First-principles data

| Formula | Case | Method | Remark | Vertical emission energy for recombination of a conduction band electron with the defect in charge state +1 [eV] | Vertical optical transition energy for hole ionization at q = +1 [eV] |
|---|---|---|---|---|---|
| MgO | point defect V_Mg, overall spin moment 3 μB when the defect charge is +1, 2 μB when it is 0 | r2SCAN | one charge would lose its carrier to a band; depends on the cell's size; such energies were too low in their lab check | 5.33 | 0.36 |